Computed values

formula, method, remark, surface exchange rate per path for the adatom at 25 °C [s⁻¹], surface exchange rate per path for the adatom at 100 °C [s⁻¹], surface exchange rate per path for the adatom at 250 °C [s⁻¹], surface exchange rate per path for the adatom at 400 °C [s⁻¹]
a single Co adatom on one layer of pseudomorphic Zn on Cu(100), transition-state theory on PBEsol with r2SCAN+rVV10's prefactor, "not checked against measurements; the adatom is metastable, as it's lower once it enters or rearranges the surface; the adatom is partly embedded, or the surface buckles under it; the added element's arrangement is assumed; the prefactor is assumed, and may be tenfold off", 1100, 90000, 1.3e+07, 2.2e+08
single adatom of Co on Mo(110) with one quarter of its top-layer sites taken by Ga, transition-state theory on r2SCAN+rVV10, "not checked against measurements; the added element's arrangement is assumed; the prefactor is assumed, and may be tenfold off", 0.016, 11, 18000, 1.1e+06
Pt_1 on Au(100), transition-state theory on r2SCAN+rVV10, "this method missed its lab check on barriers; the prefactor is assumed, and may be tenfold off", 9.9e+08, 4.7e+09, 2.8e+10, 7.7e+10
Mg_1 on Al(110), transition-state theory on r2SCAN+rVV10, "this method missed its lab check on barriers; the prefactor is assumed, and may be tenfold off", 5.8e+06, 8.5e+07, 1.8e+09, 1e+10